First-principles data

Q: What does transition-state theory on r2SCAN+rVV10 (no better than guessing on published processes) give for the initial uptake of WCl5 after the inhibitor acetylacetone (enol) (100 Pa; a full layer wherever it stays) on clean tungsten (110) versus OH-terminated amorphous SiO2 (4.1 OH/nm²) (precursor at 10 Pa) (remark: this method missed its lab check on sticking probabilities; first steps on ideal surfaces, not a film's selectivity; one patch of a glass that a learned potential made; the limits are for a further step that takes 1 s or no time; the slab has a lower form; this approach missed its lab check on selectivity; uptake on W(110) is rough)?
A: The lower limit of log_10[R_uptake(W(110))/R_uptake(SiO2)] at 250 °C is -9.5, the lower limit of log_10[R_uptake(W(110))/R_uptake(SiO2)] at 400 °C is -10.8, the lower limit of log_10[R_uptake(W(110))/R_uptake(SiO2)] at 550 °C is -11.3, the upper estimate of log10 of the uptake rate on W(110) relative to SiO2 at 250 °C is -3.8, the upper estimate of log10 of the uptake rate on W(110) relative to SiO2 at 400 °C is -3.3 and the upper estimate of log10 of the uptake rate on W(110) relative to SiO2 at 550 °C is -2.7.